DFT results

AgCdGaSe3 in Cm
functional: PET-OMat-S (machine-learned potential)
compression modulus: 47 GPa

Rb2NbCl3F in Immm
functional: PBEsol
compression modulus: 35 GPa